Crystal & Case & Theory & Remark & Log10 of the rate constant of crossing the barrier in s⁻¹ (from the adsorbed state, 25 °C) & Log10 of the rate constant of crossing the barrier in s⁻¹ (from the adsorbed state, 250 °C) & Log10 of the rate constant of crossing the barrier in s⁻¹ (from the adsorbed state, 600 °C) \\
\hline
α-cristobalite SiO2(101) with 4.9 single silanols per nm² & etch step (*O)2SiF2 + HF(g) + NH3(g) → (*O)SiF3 + *OH + NH3(g) (HF breaking the Si-O back bond, with NH3 as the proton's relay; once the site has reacted with 1 HF), 1.63 nm² cell & transition-state theory on r2SCAN+rVV10 & this method missed its lab check on barriers; a higher saddle may lie on the way; the products lie above the transition state & 2.5 & 7.1 & 9.6 \\
NH2/NH-terminated β-Si3N4(0001) (6.0 NH2/nm², 6.0 NH/nm²) & etch step (*N)2(*NH)Ge(NH2) + HF(g) + H2O(g) → (*N)2(*NH)GeF + H2O(g) + NH3(g) (HF replacing NH2, with H2O as the proton's relay; Ge in place of the reacting Si atom), 1.50 nm² slab model & transition-state theory on RPBE//r2SCAN+rVV10 & r2SCAN+rVV10 missed its lab check on barriers & -5.7 & 2.2 & 6.5 \\